DFT results

With SevenNet-0 (machine-learned potential), we obtain for Ba2 Ca1 O9 Zr3 [P-3m1] a lowest optical-branch frequency at the BZ center (negative for an imaginary mode) of -148.1 cm^-1.
Calculations on Sn2GeSiO8 [C2] with mBJ yield an electron band mass of 0.65 m_0.
With LDA, we obtain for Nb1 Re3 S4 Se4 [Pm] an atomic volume of 18 Å^3/atom.
With MACE-MPA-0 (machine-learned potential), we obtain for K2ReCl3Br3 [R3m] (remark: without LO-TO splitting) an ω$_{max}$(Γ) of 299 cm^-1.